First-principles data

| compound | space group | case | functional | remark | result |
|---|---|---|---|---|---|
| monoclinic BiLaSr₂O₆ | P2₁/c, no. 14 | holes in the valence band | r2SCAN+SOC | - | Seebeck coefficient at 300 K (doping 1e+18 per cm³) 666 μV/K; Seebeck coefficient at 300 K (doping 1e+19 per cm³) 469 μV/K; Seebeck coefficient at 300 K (doping 1e+20 per cm³) 280 μV/K; Seebeck coefficient at 300 K (doping 1e+21 per cm³) 120 μV/K |
| triclinic Ag₉BS₆ | P1, no. 1 | negative charge carriers (e⁻) | r2SCAN+SOC | The undoped crystal's own electrons and holes change the coefficient by 10 μV/K or more up to 10¹⁸ per cm³ at 900 K, and the second set's often at heavier doping and lower temperature too. Those values hang on the gap, and on giving electrons and holes the same relaxation time. r2SCAN usually makes a gap too narrow. HSE06 gives these bands a gap of 1.17 eV | Seebeck coefficient at 300 K (doping 1e+18 per cm³) -268 μV/K; Seebeck coefficient at 300 K (doping 1e+19 per cm³) -105 μV/K; Seebeck coefficient at 300 K (doping 1e+20 per cm³) -30 μV/K |
| HfS3 | Cmcm | holes | HSE06+SOC | - | Seebeck coefficient at 300 K (doping 1e+18 per cm³) 493 μV/K; Seebeck coefficient at 300 K (doping 1e+19 per cm³) 298 μV/K; Seebeck coefficient at 300 K (doping 1e+20 per cm³) 134 μV/K; Seebeck coefficient at 300 K (doping 1e+21 per cm³) 79 μV/K |
| rhombohedral HfIn₃Y₃Se₈ | R3̄m, no. 166 | holes in the valence band | HSE06+SOC | - | Seebeck coefficient at 300 K (doping 1e+18 per cm³) 323 μV/K; Seebeck coefficient at 300 K (doping 1e+19 per cm³) 144 μV/K; Seebeck coefficient at 300 K (doping 1e+20 per cm³) 40 μV/K |
| monoclinic AsP₃ | Cm, no. 8 | holes in the valence band | HSE06+SOC | - | Seebeck coefficient at 300 K (doping 1e+18 per cm³) 510 μV/K; Seebeck coefficient at 300 K (doping 1e+19 per cm³) 312 μV/K; Seebeck coefficient at 300 K (doping 1e+20 per cm³) 128 μV/K; Seebeck coefficient at 300 K (doping 1e+21 per cm³) 24 μV/K |
| tetragonal VZnAgO₄ | I4̄, no. 82 | holes in the valence band | HSE06+SOC | The holes are so heavy that they may hop rather than move in bands, which the calculation assumes | Seebeck coefficient at 300 K (doping 1e+18 per cm³) 834 μV/K; Seebeck coefficient at 300 K (doping 1e+19 per cm³) 635 μV/K; Seebeck coefficient at 300 K (doping 1e+20 per cm³) 437 μV/K; Seebeck coefficient at 300 K (doping 1e+21 per cm³) 239 μV/K |
| BaAu2Se2 | I41/amd | electrons | HSE06+SOC | - | Seebeck coefficient at 300 K (doping 1e+18 per cm³) -452 μV/K; Seebeck coefficient at 300 K (doping 1e+19 per cm³) -257 μV/K; Seebeck coefficient at 300 K (doping 1e+20 per cm³) -93 μV/K; Seebeck coefficient at 300 K (doping 1e+21 per cm³) -25 μV/K |
| monoclinic SnY₂Se₄ | C2/m, no. 12 | holes in the valence band | r2SCAN+SOC | The undoped crystal's own electrons and holes change the coefficient by 10 μV/K or more up to 10¹⁸ per cm³ at 900 K, and the second set's often at heavier doping and lower temperature too. Those values hang on the gap, and on giving electrons and holes the same relaxation time. r2SCAN usually makes a gap too narrow. HSE06 gives these bands a gap of 1.20 eV | Seebeck coefficient at 300 K (doping 1e+18 per cm³) 435 μV/K; Seebeck coefficient at 300 K (doping 1e+19 per cm³) 242 μV/K; Seebeck coefficient at 300 K (doping 1e+20 per cm³) 87 μV/K; Seebeck coefficient at 300 K (doping 1e+21 per cm³) 26 μV/K |
| Hf7ZrO16 | I-4m2 | holes | HSE06+SOC | - | Seebeck coefficient at 300 K (doping 1e+18 per cm³) 750 μV/K; Seebeck coefficient at 300 K (doping 1e+19 per cm³) 552 μV/K; Seebeck coefficient at 300 K (doping 1e+20 per cm³) 358 μV/K; Seebeck coefficient at 300 K (doping 1e+21 per cm³) 184 μV/K |
| hexagonal BiCuCa | P6₃/mmc, no. 194 | negative charge carriers (e⁻) | r2SCAN+SOC | The undoped crystal's own electrons and holes change the coefficient by 10 μV/K or more up to 10²⁰ per cm³ at 300 K, up to 10²¹ at 600 K and up to 10²¹ at 900 K, and the second set's often at heavier doping and lower temperature too. Those values hang on the overlap, and on giving electrons and holes the same relaxation time. r2SCAN can close a real gap | Seebeck coefficient at 300 K (doping 1e+18 per cm³) -40 μV/K; Seebeck coefficient at 300 K (doping 1e+19 per cm³) -41 μV/K; Seebeck coefficient at 300 K (doping 1e+20 per cm³) -47 μV/K; Seebeck coefficient at 300 K (doping 1e+21 per cm³) -43 μV/K |
| rhombohedral CdK₄Br₆ | R3̄c, no. 167 | holes in the valence band | r2SCAN+SOC | The holes are so heavy that they may hop rather than move in bands, which the calculation assumes | Seebeck coefficient at 300 K (doping 1e+18 per cm³) 736 μV/K; Seebeck coefficient at 300 K (doping 1e+19 per cm³) 538 μV/K; Seebeck coefficient at 300 K (doping 1e+20 per cm³) 340 μV/K; Seebeck coefficient at 300 K (doping 1e+21 per cm³) 149 μV/K |
| Ba3Bi2O6 | I4/mmm | electrons | HSE06+SOC | - | Seebeck coefficient at 300 K (doping 1e+18 per cm³) -611 μV/K; Seebeck coefficient at 300 K (doping 1e+19 per cm³) -413 μV/K; Seebeck coefficient at 300 K (doping 1e+20 per cm³) -218 μV/K; Seebeck coefficient at 300 K (doping 1e+21 per cm³) -43 μV/K |
| monoclinic Al₂Mg₃N₄ | C2/c, no. 15 | holes in the valence band | r2SCAN+SOC | - | Seebeck coefficient at 300 K (doping 1e+18 per cm³) 658 μV/K; Seebeck coefficient at 300 K (doping 1e+19 per cm³) 460 μV/K; Seebeck coefficient at 300 K (doping 1e+20 per cm³) 265 μV/K; Seebeck coefficient at 300 K (doping 1e+21 per cm³) 94 μV/K |
| Se | C2221 | holes | r2SCAN+SOC | - | Seebeck coefficient at 300 K (doping 1e+18 per cm³) 545 μV/K; Seebeck coefficient at 300 K (doping 1e+19 per cm³) 352 μV/K; Seebeck coefficient at 300 K (doping 1e+20 per cm³) 198 μV/K; Seebeck coefficient at 300 K (doping 1e+21 per cm³) 95 μV/K |
| wurtzite AlAs | P6₃mc, no. 186 | holes in the valence band | r2SCAN+SOC | - | Seebeck coefficient at 300 K (doping 1e+18 per cm³) 445 μV/K; Seebeck coefficient at 300 K (doping 1e+19 per cm³) 260 μV/K; Seebeck coefficient at 300 K (doping 1e+20 per cm³) 124 μV/K; Seebeck coefficient at 300 K (doping 1e+21 per cm³) 40 μV/K |
| tetragonal VHoO₄ | I4₁/amd, no. 141 | negative charge carriers (e⁻) | r2SCAN+SOC | - | Seebeck coefficient at 300 K (doping 1e+18 per cm³) -516 μV/K; Seebeck coefficient at 300 K (doping 1e+19 per cm³) -320 μV/K; Seebeck coefficient at 300 K (doping 1e+20 per cm³) -141 μV/K; Seebeck coefficient at 300 K (doping 1e+21 per cm³) -38 μV/K |
| rhombohedral PrTlTe₂ | R3̄m, no. 166 | negative charge carriers (e⁻) | HSE06 | - | Seebeck coefficient at 300 K (doping 1e+18 per cm³) -568 μV/K; Seebeck coefficient at 300 K (doping 1e+19 per cm³) -371 μV/K; Seebeck coefficient at 300 K (doping 1e+20 per cm³) -185 μV/K; Seebeck coefficient at 300 K (doping 1e+21 per cm³) -55 μV/K |
| epsilon-HfH2 | I4/mmm | holes | r2SCAN+SOC | The undoped crystal's own electrons and holes change the coefficient by 10 μV/K or more up to 10²¹ per cm³ at 300 K, up to 10²¹ at 600 K and up to 10²¹ at 900 K, and the second set's often at heavier doping and lower temperature too. Those values, of which some even have their sign reversed, hang on the overlap, and on giving electrons and holes the same relaxation time. r2SCAN can close a real gap. HSE06 gives these bands no gap | Seebeck coefficient at 300 K (doping 1e+18 per cm³) -5 μV/K; Seebeck coefficient at 300 K (doping 1e+19 per cm³) -5 μV/K; Seebeck coefficient at 300 K (doping 1e+20 per cm³) -5 μV/K; Seebeck coefficient at 300 K (doping 1e+21 per cm³) -4 μV/K |
| orthorhombic NiBaO₂ | Cmcm, no. 63 | holes in the valence band | r2SCAN+U+SOC | - | Seebeck coefficient at 300 K (doping 1e+18 per cm³) 648 μV/K; Seebeck coefficient at 300 K (doping 1e+19 per cm³) 451 μV/K; Seebeck coefficient at 300 K (doping 1e+20 per cm³) 260 μV/K; Seebeck coefficient at 300 K (doping 1e+21 per cm³) 105 μV/K |
| trigonal CdHgTe₂ | P3m1, no. 156 | holes in the valence band | HSE06+SOC | - | Seebeck coefficient at 300 K (doping 1e+18 per cm³) 403 μV/K; Seebeck coefficient at 300 K (doping 1e+19 per cm³) 227 μV/K; Seebeck coefficient at 300 K (doping 1e+20 per cm³) 96 μV/K; Seebeck coefficient at 300 K (doping 1e+21 per cm³) 24 μV/K |
| tetragonal Ga₂MgSiAs₄ | I4̄2m, no. 121 | holes in the valence band | HSE06+SOC | - | Seebeck coefficient at 300 K (doping 1e+18 per cm³) 427 μV/K; Seebeck coefficient at 300 K (doping 1e+19 per cm³) 250 μV/K; Seebeck coefficient at 300 K (doping 1e+20 per cm³) 120 μV/K; Seebeck coefficient at 300 K (doping 1e+21 per cm³) 45 μV/K |
| rhombohedral La₂OSeF₂ | R3̄m, no. 166 | negative charge carriers (e⁻) | HSE06+SOC | - | Seebeck coefficient at 300 K (doping 1e+18 per cm³) -576 μV/K; Seebeck coefficient at 300 K (doping 1e+19 per cm³) -377 μV/K; Seebeck coefficient at 300 K (doping 1e+20 per cm³) -181 μV/K; Seebeck coefficient at 300 K (doping 1e+21 per cm³) -36 μV/K |
| monoclinic Be₂ZnSe₃ | Cc, no. 9 | negative charge carriers (e⁻) | r2SCAN+SOC | - | Seebeck coefficient at 300 K (doping 1e+18 per cm³) -408 μV/K; Seebeck coefficient at 300 K (doping 1e+19 per cm³) -225 μV/K; Seebeck coefficient at 300 K (doping 1e+20 per cm³) -106 μV/K; Seebeck coefficient at 300 K (doping 1e+21 per cm³) -29 μV/K |
| low-temperature GeS₂ | Fdd2, no. 43 | negative charge carriers (e⁻) | HSE06+SOC | - | Seebeck coefficient at 300 K (doping 1e+18 per cm³) -621 μV/K; Seebeck coefficient at 300 K (doping 1e+19 per cm³) -423 μV/K; Seebeck coefficient at 300 K (doping 1e+20 per cm³) -228 μV/K; Seebeck coefficient at 300 K (doping 1e+21 per cm³) -66 μV/K |
| monoclinic Bi₄Se₅S | C2/m, no. 12 | holes in the valence band | HSE06+SOC | - | Seebeck coefficient at 300 K (doping 1e+18 per cm³) -59 μV/K; Seebeck coefficient at 300 K (doping 1e+19 per cm³) 130 μV/K; Seebeck coefficient at 300 K (doping 1e+20 per cm³) 216 μV/K; Seebeck coefficient at 300 K (doping 1e+21 per cm³) 59 μV/K |
| Ge3Si13 | P1 | holes | HSE06+SOC | - | Seebeck coefficient at 300 K (doping 1e+18 per cm³) 478 μV/K; Seebeck coefficient at 300 K (doping 1e+19 per cm³) 289 μV/K; Seebeck coefficient at 300 K (doping 1e+20 per cm³) 134 μV/K; Seebeck coefficient at 300 K (doping 1e+21 per cm³) 29 μV/K |
| CaNb2O6 | Pbam | electrons | r2SCAN+SOC | - | Seebeck coefficient at 300 K (doping 1e+18 per cm³) -498 μV/K; Seebeck coefficient at 300 K (doping 1e+19 per cm³) -302 μV/K; Seebeck coefficient at 300 K (doping 1e+20 per cm³) -128 μV/K; Seebeck coefficient at 300 K (doping 1e+21 per cm³) -36 μV/K |
| trigonal TiGa₅Y₃O₁₄ | P321, no. 150 | holes in the valence band | r2SCAN+SOC | - | Seebeck coefficient at 300 K (doping 1e+18 per cm³) 676 μV/K; Seebeck coefficient at 300 K (doping 1e+19 per cm³) 478 μV/K; Seebeck coefficient at 300 K (doping 1e+20 per cm³) 280 μV/K; Seebeck coefficient at 300 K (doping 1e+21 per cm³) 90 μV/K |
| Mg2ZnN2 | C2/m | holes | r2SCAN+SOC | The undoped crystal's own electrons and holes change the coefficient by 10 μV/K or more up to 10¹⁹ per cm³ at 900 K, and the second set's often at heavier doping and lower temperature too. Those values hang on the gap, and on giving electrons and holes the same relaxation time. r2SCAN usually makes a gap too narrow. HSE06 gives these bands a gap of 1.71 eV | Seebeck coefficient at 300 K (doping 1e+18 per cm³) 762 μV/K; Seebeck coefficient at 300 K (doping 1e+19 per cm³) 564 μV/K; Seebeck coefficient at 300 K (doping 1e+20 per cm³) 366 μV/K; Seebeck coefficient at 300 K (doping 1e+21 per cm³) 176 μV/K |
| NbOF3 | Cmcm | electrons | r2SCAN+SOC | - | Seebeck coefficient at 300 K (doping 1e+18 per cm³) -572 μV/K; Seebeck coefficient at 300 K (doping 1e+19 per cm³) -374 μV/K; Seebeck coefficient at 300 K (doping 1e+20 per cm³) -183 μV/K; Seebeck coefficient at 300 K (doping 1e+21 per cm³) -34 μV/K |
| orthorhombic Pb₃O₄ | Pbam, no. 55 | holes in the valence band | r2SCAN+SOC | - | Seebeck coefficient at 300 K (doping 1e+18 per cm³) 422 μV/K; Seebeck coefficient at 300 K (doping 1e+19 per cm³) 230 μV/K; Seebeck coefficient at 300 K (doping 1e+20 per cm³) 79 μV/K; Seebeck coefficient at 300 K (doping 1e+21 per cm³) 37 μV/K |
| orthorhombic SnInAgS₄ | Imma, no. 74 | holes in the valence band | r2SCAN+SOC | The undoped crystal's own electrons and holes change the coefficient by 10 μV/K or more up to 10¹⁹ per cm³ at 900 K, and the second set's often at heavier doping and lower temperature too. Those values hang on the gap, and on giving electrons and holes the same relaxation time. r2SCAN usually makes a gap too narrow. HSE06 gives these bands a gap of 1.45 eV | Seebeck coefficient at 300 K (doping 1e+18 per cm³) 680 μV/K; Seebeck coefficient at 300 K (doping 1e+19 per cm³) 482 μV/K; Seebeck coefficient at 300 K (doping 1e+20 per cm³) 291 μV/K; Seebeck coefficient at 300 K (doping 1e+21 per cm³) 117 μV/K |